DFT results

amorphous mixed oxide of indium, gallium and zinc in the atomic proportions 1:2:1, O atom (neighbours Ga at 1.81 Å (which has 4 O), Zn at 1.83 Å (3 O), Zn at 1.96 Å (4 O); 2.87 Å from the defect) at an O vacancy (charge +2; the missing O was bonded to 1 In, 1 Ga and 1 Zn; nearest metals Zn at 2.4 Å, Ga at 2.8 Å, In at 2.9 Å, Ga at 3.1 Å and Ga at 3.2 Å) by r²SCAN with a full core hole (remark: such values missed their lab check; a learned potential made the glass) -> O K-edge onset energy relative to that of the same atom in the defect-free cell -0.13 eV, shift in the center of gravity of the O K-edge absorption relative to the same atom without the defect -0.15 eV
the reaction Mo(PF3)5* → Mo(PF3)4* + PF3* on Si-terminated Mo5Si3(110) by rev-vdW-DF2 -> breaking Mo-P bond distance at the TS 3.09 Å, TS imaginary mode frequency with a frozen slab (absolute value) 81 1/cm, net Bader charge of the adsorbate at the transition state -0.27 e, ZPE correction to E_a,fwd -0.04 eV